Computed values

With harmonic transition-state theory on optB88-vdW//rev-vdW-DF2, we obtain for CH2OH* dissociation to CHOH* + H* at the (0001) surface of cobalt (remark: the same calculation in rev-vdW-DF2 missed its lab check on barriers) a log10 of the forward rate constant in s⁻¹ (200 °C) of 9.3, a log10 of the forward rate constant in s⁻¹ (300 °C) of 10.0, a log10 of the forward rate constant in s⁻¹ (400 °C) of 10.5 and a log10 of the backward rate constant in s⁻¹ (300 °C, per site at unit coverages) of 7.2. Calculations on the reaction cyclo[CH(SiH2)CHCHCHCH]* → cyclo[CH(SiH)CHCHCHCH]* + H* on Sc/Si-terminated ScSi(010) (axes c < a < b) with harmonic transition-state theory on r2SCAN+rVV10//rev-vdW-DF2 (remark: the same calculation in rev-vdW-DF2 missed its lab check on barriers; the program warned about an electronic state) yield a log10 of the forward rate constant in s⁻¹ (200 °C) of 6.4, a log10 of the forward rate constant in s⁻¹ (300 °C) of 7.6, a log10 of the forward rate constant in s⁻¹ (400 °C) of 8.5 and a log10 of the backward rate constant in s⁻¹ (300 °C, per site at unit coverages) of 7.4.